DFT results

Calculations on interstitial C near the interface of SiO2 on the polar faces of 4H-SiC (2.4 Å into the 4H-SiC from interface 2, the C face, (000-1), of 4H-SiC against SiO2, bonded to 2 C at charge +2, bonded to 2 C + 2 Si at charge -2) with HSE06 (remark: one site in one model; this method missed its lab check) yield a vertical transition level for charge 0 to -1 above the VBM of 4H-SiC of 3.58 eV, an energy gained by relaxing the defect in charge state -1 from the geometry of charge state 0 of 0.75 eV, a vertical transition level for charge -1 to 0 above the VBM of 4H-SiC of 2.01 eV, an energy gained by relaxing the defect in charge state 0 from the geometry of charge state -1 of 0.81 eV and a mass-weighted displacement ΔQ between charge states 0 and -1 of 1.8 amu^½ Å.